compound, symmetry, method, result
RbTl2MnCl6, "P21/c, #14", r2SCAN+U+rVV10, magnetization 0.16 T
CH8N3O4PS, "C2/c, #15", HSE06, computed energy gap 4.90 eV